Crystal  Space group  Case  Theory  Total energy with respect to the R3c-ordered phase [meV/atom]
ScAlO3  R32  R3-ordered, unlike-pair fraction 43%  PBEsol  40.64
ScGaO3  R-3  R-3-ordered, unlike-pair fraction 25%  PBEsol  -3.542